{"formula": "K4ZnAs2", "sg": "R-3m", "case": "(11-20) surface, 14.2 Å film", "xc": "PBE0@PBE", "theoretical lowest direct bandgap [eV]": 1.649}
{"formula": "GaAlNAs", "sg": "P3m1", "case": "(11-20) surface, 3.6 Å film", "xc": "rev-vdW-DF2", "ionization energy [eV]": 5.44}